Simulation summary

Calculations on HfIrGe in Pnma with r2SCAN meta-GGA yield a density of 14.94 g/cm³, an energy above competing phases of -79 meV/atom, a cohesive energy of 6.68 eV/atom and a states at Fermi level of 0.58 per eV per atom.

With r2SCAN meta-GGA, we obtain for Ag2CdSiS4 in I-4 a density of 4.50 g/cm³, an energy above competing phases of -10 meV/atom and a cohesive energy of 3.49 eV/atom.